DFT-PBEsol predicts that the B_{i} (q = 0) defect in rutile iridium oxide (supercell size: 24 atoms) has a DOS within ~0.4 eV of E_F of 0.397 states/eV per atom.
r2SCAN+rVV10 predicts that Ca2Be4As3P (space group P1) has a calculated widest DOS gap near the Fermi level E_F of 0.909 eV and a calculated gap between the highest occupied and lowest unoccupied levels of 0.909 eV.